Calculations on thermal-mode ALD Rh on Rh(111) (precursor: RhF6, co-reactant: SiH4) (doses: 10 Pa for 2 s then 100 Pa for 10 s, with 5 s purges) with a mean-field microkinetic model on optB88-vdW//rev-vdW-DF2 (worse than guessing on published processes) (remark: this model missed its lab check; some by-products' volatility is assumed; saturation is unsure, as dense layers rebuild the surface; self-limited growth, with solid RhSi favoured) yield a net Rh growth per cycle (100 °C) of 4.6 atoms/nm².